First-principles data

* La3YO4I4 (I4mm): SevenNet-l3i5+D3(BJ) (machine-learned potential) cell volume per atom 26 Å³ per atom